Simulation summary

amorphous InGaZnO₄ generated with a cooling rate of 3 K/ps, O atom (bonded to 1 In, 1 Ga and 1 Zn at 1.84 to 2.19 Å), pristine structure from quench run 1; r2SCAN with semicore states (remark: such values missed their lab check; a learned potential made the glass); ¹⁷O quadrupole coupling constant (C_Q) -2.48 MHz